Computed values

single indium adatom at an A-type step, with its square microfacet, on Os(0001) by r2SCAN+rVV10 → minimum Os distance at the step's foot 2.84 Å, Bader charge at the foot of the step 0.45 e, Hirshfeld local magnetic moment magnitude at the bottom of the step 0.00 μ_B